Simulation summary

Within r²SCAN, the barium manganese plutonium oxide BaMnPuO₆ [P3̄1c, trigonal] is found to have a magnetisation of 0.42 T. Li2TeI6 [R-3] was studied in HSE06, where its calculated least direct gap equals 2.59 eV, its calculated band gap with spin-orbit coupling equals 2.06 eV and its calculated least direct gap with spin-orbit coupling equals 2.15 eV.